| compound | symmetry | system | theory | remark | ⁵⁹Co nuclear quadrupole coupling constant [MHz] |
|---|---|---|---|---|---|
| bixbyite In$_{2}$O$_{3}$ | Ia-3, cubic | Co$_\text{In}$, charge -1, spin 3/2, on the In site with 6 O at a mean 2.19 Å, about C2 symmetry, nucleus: Co with 6 O at 2.09 to 2.24 Å, part of the defect and with the most spin | DD-PBE0 on HSE06 geometries | not checked against measurements | 66.4 |
| AlN | - | Co$_\text{Al}$, charge -2, spin 1, about C1 symmetry, nucleus: Co with 4 N at 2.06 to 2.14 Å, part of the defect and with the most spin | DD-PBE0 on HSE06 geometries | not checked against measurements | 33.5 |
| sinoite (Si$_{2}$N$_{2}$O) | - | Co$_\text{Si}$, charge -2, spin 3/2, about C1 symmetry, nucleus: Co with 1 O at 1.87 Å and 3 N at 1.95 to 1.96 Å, part of the defect and with the most spin | PBEsol on HSE06 geometries | not checked against measurements | 61.9 |